When a Te dopant on an At site (22-fold site) in BaH2At (Cm) (1-in-8 replacement) is calculated with DFT (PBEsol), the average distance from the dopant site to its 22 nearest neighbors is 3.822 Å and the relative variation of the volume per atom is -5.391 %.